RbK4CuAs2 (space group R-3m) by optB86b-vdW => computed band gap E_g 0.62 eV
nickel molybdate (space group Cmcm), ↑↑ spin arrangement by DFT (PBEsol) => computed band gap E_g 0.59 eV [experimental value: NiMoO4 (C2/m): band gap 2.2 eV]
Ge2BiSc3Te8 (space group Pm), +0.5% uniaxial strain along [010] by DFT-LDA => computed band gap E_g 0.00 eV
BiFeO4 (space group I4_1/a), at a pressure of 6 GPa by HSE06 hybrid DFT (remark: doubtful: the run may have ended in a false, metastable or unconverged electronic or spin state) => computed band gap E_g 0.00 eV